First-principles data

| Crystal | Symmetry | Theory | Volume [A^3/atom] |
|---|---|---|---|
| KAgBi2O4 | P-1 | DFT-r2SCAN | 18.1 |